First-principles data

We ran r2SCAN+rVV10 on the reaction Co(iPr-amd)2 → C16H33CoN4* + H* (by C-H scission; Co(iPr-amd)2 = bis(N,N'-diisopropylacetamidinato)cobalt) on bare Cu(111) (1.48 nm² cell) (remark: not checked against measurements) and found that its reaction energy (from the separated reactants to the adsorbed products) is -1.57 eV.
We ran transition-state theory on r2SCAN+rVV10 on the reaction MoO2Cl2 → MoO2Cl* + Cl* at a full inhibitor layer of (dimethylamino)dimethyl(3,3,3-trifluoropropyl)silane (bound by SiMe2(C2H4CF3)(NMe2) → SiC7H15NF3* + ½ H2; 2.0 per nm²) on bare Mo(110) slab (1.54 nm² slab cell, gas phase at 10 Pa) (remark: not checked against measurements; an upper limit; other bonds change too; the adsorbed precursor is ionized, so this holds only at about one per cell; the inhibitors move aside, over an unknown barrier; with estimated vibrations) and found that its log10 of the net rate per site in s⁻¹, ignoring competing reactions (250 °C) is 4.2, its log10 of the net rate per site in s⁻¹, ignoring competing reactions (400 °C) is 4.2 and its log10 of the net rate per site in s⁻¹, ignoring competing reactions (550 °C) is 4.1.
When bis(acetylacetonato)dioxomolybdenum adsorbed on a full inhibitor layer of butanethiol (bound by BuSH → C4H9S* + ½ H2; 5.6 per nm²), less one molecule per cell, on bare TiN(100) (1.78 nm² cell) is calculated with transition-state theory on optB88-vdW//r2SCAN+rVV10 (remark: not checked against measurements; its electronic state is in doubt; the reference layer relaxed to a lower form; with estimated vibrations), the log10 of the rate constant of molecular desorption in s⁻¹ (150 °C) is 9.7, the log10 of the rate constant of molecular desorption in s⁻¹ (250 °C) is 11.4 and the log10 of the rate constant of molecular desorption in s⁻¹ (350 °C) is 12.5.
We ran transition-state theory on r2SCAN+rVV10 on the reaction Rh(acac)3 → C15H20O6Rh* + H* (by C-H scission; Rh(acac)3 = tris(acetylacetonato)rhodium) at a full inhibitor layer of (dimethylamino)trimethylsilane (bound by SiMe3(NMe2) → SiC5H14N* + ½ H2; 1.9 per nm²), less one molecule per cell, on bare Ru(0001) (1.57 nm² cell, gas at 10 Pa) (remark: not checked against measurements; a higher saddle may lie on the way; an unconfirmed saddle; with estimated vibrations) and found that its Arrhenius activation energy of the reaction from the adsorbed state (250 °C) is 0.23 eV, its log10 of the prefactor of the reaction from the adsorbed state in s⁻¹ (250 °C) is 13.1, its log10 of the rate constant of the reaction from the adsorbed state in s⁻¹ (250 °C) is 10.9, its log10 of the reverse rate constant in s⁻¹ (250 °C) is 6.4 and its log10 of the reaction probability per collision (250 °C) is 0.0.